Q: What does DFT (PBEsol) give for Sn₃GeTe₃Se (R3m, #160) (-1% biaxial strain in the (0001) plane)?
A: The strain normal to the (0001) plane is 1.277 %.

Q: What does DFT (PBEsol) give for Ga₈P₃NAs₄ (R3m, #160) (-0.75% biaxial strain in the (0001) plane)?
A: The strain normal to the (0001) plane is 0.357 %.

Q: What does DFT (PBE) give for VNbTaN₃ (P3m1, #156) (+2.4% biaxial strain in the (0001) plane)?
A: The strain normal to the (0001) plane is -0.739 %.

Q: What does DFT (PBE) give for delafossite copper indium oxide (-1% biaxial strain in the (0001) plane) (remark: doubtful)?
A: The strain normal to the (0001) plane is 0.617 %.